Computed values

According to r2SCAN, Sc3Pd2Ag3 (P-62m) has an imaginary part of the interband dielectric function at 3 eV of 8.2 and an imaginary part of the interband dielectric function at 5 eV of 7.5.

At the r2SCAN level, ZnZr$_4$S$_8$ (No. 166) shows an imaginary part of the interband dielectric function at 0.5 eV of 10, an imaginary part of the interband dielectric function at 0.75 eV of 11, an imaginary part of the interband dielectric function at 1 eV of 4.3, an imaginary part of the interband dielectric function at 1.25 eV of 3.4, an imaginary part of the interband dielectric function at 1.5 eV of 1.7 and an imaginary part of the interband dielectric function at 2 eV of 1.1.

According to r2SCAN, Sc$_4$O$_3$N (No. 221) has an imaginary part of the interband dielectric function at 3 eV of 0.56 and an imaginary part of the interband dielectric function at 5 eV of 1.5.

According to r2SCAN, LaTa$_2$Ru$_2$ (No. 139) has an imaginary part of the interband dielectric function at 0.5 eV of 55, an imaginary part of the interband dielectric function at 0.75 eV of 31, an imaginary part of the interband dielectric function at 1 eV of 28, an imaginary part of the interband dielectric function at 1.25 eV of 23, an imaginary part of the interband dielectric function at 1.5 eV of 24 and an imaginary part of the interband dielectric function at 2 eV of 21.

At the r2SCAN level, Sc$_6$GeAs$_2$Te$_3$ (No. 12) shows an imaginary part of the interband dielectric function at 0.5 eV of 1.2, an imaginary part of the interband dielectric function at 0.75 eV of 1.1, an imaginary part of the interband dielectric function at 1 eV of 3.3, an imaginary part of the interband dielectric function at 1.25 eV of 9.0, an imaginary part of the interband dielectric function at 1.5 eV of 10 and an imaginary part of the interband dielectric function at 2 eV of 11.

At the r2SCAN level, V$_3$Zn$_3$C (No. 227) shows an imaginary part of the interband dielectric function at 3 eV of 19 and an imaginary part of the interband dielectric function at 5 eV of 11.

At the r2SCAN level, Cu$_2$PtSi (No. 44) shows an imaginary part of the interband dielectric function at 0.5 eV of 17, an imaginary part of the interband dielectric function at 0.75 eV of 31, an imaginary part of the interband dielectric function at 1 eV of 43, an imaginary part of the interband dielectric function at 1.25 eV of 25, an imaginary part of the interband dielectric function at 1.5 eV of 19 and an imaginary part of the interband dielectric function at 2 eV of 19.

According to r2SCAN, Pd$_2$AuGa (No. 123) has an imaginary part of the interband dielectric function at 3 eV of 13 and an imaginary part of the interband dielectric function at 5 eV of 6.0.